DFT results

orthorhombic MoB, axes c < a < b by RPBE + Boltzmann transport with electron-phonon scattering (remark: the same calculation in r2SCAN missed its lab check on Hall coefficients for a constant mean free path) => ordinary low-field Hall coefficient R_H for B ∥ a at 295 K (negative for electrons) -0.734 ×10⁻¹⁰ m³/C, ordinary R_H at 295 K (H ∥ b, low-field limit, negative if electron-like) -0.800 ×10⁻¹⁰ m³/C, ordinary part of the weak-field Hall coefficient at 295 K for H//c (R_H < 0 if electron-like) -1.90 ×10⁻¹⁰ m³/C, orientation-averaged normal Hall coefficient at 295 K (low field, negative for n-type conduction) -1.15 ×10⁻¹⁰ m³/C, 295 K Hall mobility calculated from directional means (phonon scattering only) 8.2 cm²/Vs
Al8Mo3 intermetallic (C2/m) by PBEsol + Boltzmann transport (remark: the same calculation in r2SCAN missed its lab check; it has a gap in HSE06, so may be no metal) => electron mean free path at 295 K, as ρλ over the phonon-limited resistivity, xx, along a 17.3 nm, λ_yy at 295 K from ρλ divided by the phonon-limited resistivity, along b 16.7 nm, zz electron mean free path at 295 K, as ρλ over the phonon-limited resistivity 18.2 nm, electron MFP weighted by current contribution, xx component along a, T = 295 K 25.1 nm, ⟨λ⟩_yy at 295 K, current-weighted, along the b axis 25.9 nm, current-weighted electron mean free path at 295 K, zz 26.3 nm